Computed values

| Crystal | Symmetry | System | Functional | Remark | Result |
|---|---|---|---|---|---|
| N3 W1 Y1 | C2/c, no. 15 | yttrium-site magnesium (Mg_Y), site 4e at 0 0.09 0.25, in the growth that favours it most | r²SCAN with HSE06 band edges | further charges may be stable | formation energy in the +1 charge state with the Fermi level at the valence band maximum 3.73 eV; formation energy in the 0 charge state with the Fermi level at the valence band maximum 3.99 eV; formation energy in the -1 charge state with the Fermi level at the valence band maximum 4.38 eV |
| 2H-WS2 | P63/mmc | interstitial Ni | r²SCAN+rVV10 with HSE06 band edges | further charges may be stable | charge-state transition level (1+/0) referenced to the VBM 0.10 eV; charge-state transition level (1+/0) under the CBM 1.47 eV |
| Sc2Se3 | Fddd | Zn on Sc's site, site 16g at 0.12 0.12 0.04 | r²SCAN with HSE06 band edges | - | charge-state transition level (0/1-) referenced to the VBM 0.01 eV; charge-state transition level (0/1-) under the CBM 1.44 eV |
| Cr3 Ge1 | Pm-3n, no. 223 | dilute germanium-site boron (B_Ge) | r2SCAN meta-GGA | - | dissolution energy at saturation 1.72 eV; volume change -16.0 Å³ per solute atom |
| W0.875Mo0.125O3 | P21/c, no. 14 | random solid solution | r2SCAN meta-GGA | - | formation energy from the elements -2.3 eV/atom |
| anorpiment (As2S3) | - | arsenic-site tin (Sn_As), site 2i at 0.06 0.14 0.33, in the growth that favours it most | r²SCAN+rVV10 with HSE06 band edges | - | ΔH_f (E_F = E_VBM + E_g/2) 0.77 eV |
| ferroelectric orthorhombic HfO2 | - | magnesium-zirconium pair (Mg_Hf–Zr_Hf) | HSE06 hybrid DFT | the host may rearrange around Mg_Hf–Zr_Hf(+1); shallow levels aren't counted | highest stable charge state 1 e |
| Ag1 Lu1 Pb1 (10-10) | P-62m, no. 189 | top layer half a layer of Ag, then Pb | r2SCAN meta-GGA | - | WF 4.2 eV |
| chalcopyrite ZnSiP2 | I-42d, no. 122 | zinc-site thulium (Tm_Zn), in the growth that favours it most | r²SCAN with HSE06 band edges | - | formation energy in the +1 charge state with the Fermi level at the valence band maximum 1.08 eV; formation energy in the 0 charge state with the Fermi level at the valence band maximum 2.97 eV; formation energy in the -1 charge state with the Fermi level at the valence band maximum 5.37 eV |
| S1 Se3 Si2 (100) | Cm, no. 8 | top layer 2 Se, then 2 Si, from the bulk band edges | HSE06 hybrid DFT | - | VBM depth below vacuum 6.2 eV |
| Cd1 Ge1 O5 Pt1 | C2/c, no. 15 | cadmium-site holmium (Ho_Cd), in equilibrium with the phases into which the crystal would decompose | r²SCAN with HSE06 band edges | further charges may be stable | ΔH_f (E_F = E_VBM + E_g/2) 1.42 eV |
| Cu1 Ga2 Rh1 (110) | Cmme, no. 67 | top layer Cu1 Ga2 Rh1, then Cu1 Ga2 Rh1 | r2SCAN meta-GGA | - | E_surf 1.3 J/m² |
| SrTaF7 | P21/m | interstitial F | HSE06 hybrid DFT | further charges may be stable | charge-state transition level (1+/0) referenced to the VBM 0.80 eV; charge-state transition level (1+/0) under the CBM 7.04 eV; charge-state transition level (0/1-) referenced to the VBM 1.91 eV; charge-state transition level (0/1-) under the CBM 5.94 eV |
| Cu1 Ge1 Se7 Y3 | P63, no. 173 | germanium vacancy (V_Ge), in the growth that favours it most | r²SCAN with HSE06 band edges | further charges may be stable | ΔH_f (E_F = E_VBM + E_g/2) 3.07 eV |
| Ca2ZrO4 | Pbam | Nb on Zr's site | r²SCAN with HSE06 band edges | - | charge-state transition level (0/1-) referenced to the VBM 5.09 eV; charge-state transition level (0/1-) under the CBM 0.38 eV |
| Ti2.25Fe0.75AlC | Pm-3m | random alloy | r2SCAN meta-GGA | - | formation energy from the elements -0.5 eV/atom |
| Hf2Al4C5 | R-3m | - | r2SCAN meta-GGA | - | formation energy from the elements -0.5 eV/atom |
| B6 Na2 O11 Zn1 (110) | C2/c, no. 15 | top layer O, then Na, O, B, BO and NaBO2 | r2SCAN meta-GGA | - | occupied surface-state energy relative to the VBM 0.61 eV; unoccupied surface-state depth (E_c − E_ss) 0.14 eV; directionally averaged tensile surface stress -0.4 N/m |
| Se2 Te1 (10-110) | R-3m, no. 166 | top layer Se, then Te, from the bulk band edges | r²SCAN+rVV10 | - | VBM depth below vacuum 5.3 eV |
| Ca2 O4 Ti1 | Pnma, no. 62 | calcium self-interstitial (Ca_i) | HSE06 hybrid DFT | further charges may be stable | charge-state transition level (2+/1+) referenced to the VBM 4.38 eV; charge-state transition level (2+/1+) under the CBM 1.45 eV; charge-state transition level (1+/0) referenced to the VBM 5.56 eV; charge-state transition level (1+/0) under the CBM 0.27 eV |
| Nb7Ni6 | R-3m | (10-11) surface, ending in Nb over Ni | r2SCAN meta-GGA | - | WF 4.3 eV |
| As4 Ba2 Sr1 | Fdd2, no. 43 | arsenic-site nitrogen (N_As), site 16b at 0.09 0.33 1.0 | r²SCAN+rVV10 with HSE06 band edges | - | charge-state transition level (1+/0) referenced to the VBM 0.29 eV; charge-state transition level (1+/0) under the CBM 0.89 eV |
| Cd2 P3 Sb1 Sn2 | C2, no. 5 | cadmium-site indium (In_Cd), in the growth that favours it most | r²SCAN+rVV10 with HSE06 band edges | - | formation energy in the +1 charge state with the Fermi level at the valence band maximum -0.33 eV; formation energy in the 0 charge state with the Fermi level at the valence band maximum 0.47 eV |
| Ir1 P1 Sb1 | P21/c, no. 14 | phosphorus-site sulfur (S_P) | HSE06 hybrid DFT | further charges may be stable | charge-state transition level (1+/1-) referenced to the VBM 0.93 eV; charge-state transition level (1+/1-) under the CBM 0.53 eV |
| O8 Sr1 V3 (001) | C2/m, no. 12 | top layer half a layer of Sr, then O, from the bulk band edges | r²SCAN+U | - | E_vac − E_CBM 3.6 eV |
| Ca3SiO | Imma | F on O's site, in the growth that favours it most | r²SCAN with HSE06 band edges | - | ΔH_f (E_F = E_VBM + E_g/2) 0.55 eV |
| Se4 Tl3 V1 (110) | I-43m, no. 217 | top layer half a layer of Tl, then Se | r²SCAN+rVV10 | - | E_surf 0.3 J/m² |
| Ni0.746Al0.254 | Fm-3m | random alloy | r2SCAN meta-GGA | - | V/N 11 Å³ per atom |
| Cu2ZnSi0.5Sn0.5S4 | Pmn21, no. 31 | random solid solution | r2SCAN meta-GGA | - | V/N 19 Å³ per atom |
| Ca1 Sn3 (100) | Pm-3m, no. 221 | top layer CaSn, then 2 Sn and, on the other side, top layer 2 Sn, then CaSn | r2SCAN meta-GGA | - | surface energy averaged over both terminations 0.54 J/m²; average tensile surface stress (τ_11 + τ_22)/2 1.0 N/m |
| S2 Zr1 | R-3m, no. 166 | sulfur-site chlorine (Cl_S), site 6c at 0 0 0.21, in the growth that favours it most | r²SCAN+rVV10 with HSE06 band edges | - | ΔH_f (E_F = E_VBM + E_g/2) -0.44 eV |
| G-phase Nb6Ni16Si7 (110) | - | top layer Nb2Ni8Si3, then 2 Ni and, on the other side, top layer 2 Ni, then 2 Nb | r2SCAN meta-GGA | - | surface energy averaged over both terminations 2.50 J/m²; average tensile surface stress (τ_11 + τ_22)/2 2.5 N/m |